Calculations on I_Te in Y₂TeS [R3m] (1 in every 13 substituted) with OFR2 (remark: doubtful: the average over energy may be far from the value at the Fermi level itself, and can even change the other way) yield a DOS within ~0.4 eV of EF of 0.393 states/eV per atom.

Calculations on Cu_Pt in RuPtNi₂Al₄ [P4/mmm] (1 in every 4 substituted) with DFT (PBEsol) yield a ΔE_sub of 1.6 eV.

With PET-OMAD-S (machine-learned potential), we obtain for Sc2ZrAlC [P4/mmm] a compression modulus of 109 GPa.

Calculations on PtSe [P4₂/m] with SCAN (remark: doubtful: it includes the strain energy of another functional's geometry) yield an E_form of -0.4 eV/atom.

Calculations on the (311) surface of Ag [Fm-3m] (4.9 Å film) with DFT (PBEsol) yield a DOS within ~0.2 eV of EF of 0.305 states/eV per atom.

Calculations on Zr₅Ag [P4/mmm] with DFT (PBEsol) yield a lowest zone-center optical phonon frequency (negative if imaginary) of 66.19 cm-1.

Calculations on Ti₈HfVGe₆ [I4̄2m] with MVS yield a DOS within ~0.4 eV of EF of 0.786 states/eV per atom.

With r²SCAN+D3(BJ)-ATM, we obtain for the (010) face of RuPSe [P2₁/c] (thickness t = 8.9 Å) (remark: doubtful) a workfunction of 4.8 eV.

Calculations on Pd₂CuAl [I4/mmm] with DFT (PBEsol) yield an elastic stiffness coefficient c13 of 166.7 GPa, an elastic stiffness coefficient c33 of 207.8 GPa, an elastic stiffness coefficient c44 of 102.1 GPa, a νH of 0.345, a longitudinal wave speed cL in a polycrystal of 5.331 km s⁻¹ and a shear sound speed (polycrystalline) of 2.595 km s⁻¹.

Calculations on alpha-RbN3 [I4/mcm] with GW (G0W0 from r²SCAN) yield a theoretical max. energy gap near EF of 7.072 eV and a theoretical HOMO-LUMO gap of 7.072 eV.

With DFT (PBEsol), we obtain for W₂Ru₂CuNi₃ [Fmmm] a cell volume per atom of 13 Å³ per atom.

With DFT (r2SCAN), we obtain for K₃AlO₃ [C2/m] a lattice parameter a of 6.973 angstrom, a unit-cell parameter b of 10.97 angstrom and a lattice constant c of 6.441 angstrom.

With DFT (r2SCAN), we obtain for Bi₂OS₂ [Cmc2₁] a lattice parameter a of 3.924 angstrom, a unit-cell parameter b of 15.35 angstrom, a lattice constant c of 7.527 angstrom, a density of 7.295 g/cc, a mean nearest-neighbour (NN) spacing of 2.444 angstrom and an average distance from Bi to the nearest atom of 2.270 angstrom.

Calculations on La₂YIrO₇ [Ama2] with DFT (r2SCAN) yield a magnetic moment per atom of 0.2 Bohr magnetons per atom.

Calculations on a neutral Te-on-W antisite in NbWS3Te [Pm] (36-atom cell, from the pure elements) with HSE06+D3(BJ) (remark: doubtful: it includes the strain energy of another functional's geometry) yield a formation energy of 3.5 eV.

Calculations on Hf_Ti (site 1 of 2) in TiAl₃ [I4/mmm] (25% Hf doping) with DFT (PBEsol) yield a DOS within ~0.4 eV of EF of 0.369 states/eV per atom.